Calculated properties

wurtzite GaN (space group #186), As_N–B_Ga complex, charge +1, Cs symmetry, local vibrational mode: the 3rd highest of 7, mostly of atoms other than the defect's B, in a phonon gap by r2SCAN (remark: its lab check passed, but had no case like this) => change in harmonic vibrational frequency upon ¹⁵N labeling of one ¹⁴N located 1.57 Å from the B of the defect -9.9 cm^-1
bixbyite Y₂O₃, Oᵢ–Oᵢ complex, charge 0, C1 symmetry, local vibrational mode: the 2nd highest of 2, mainly a stretch of O-O by r2SCAN (remark: its lab check passed, but had no case like this) => ¹⁶O → ¹⁸O isotope shift of the harmonic frequency (both defect O atoms substituted) -23.1 cm^-1, harmonic mode shift Δν upon ¹⁸O labeling of one ¹⁶O site 1.48 Å away from the defect O -27.7 cm^-1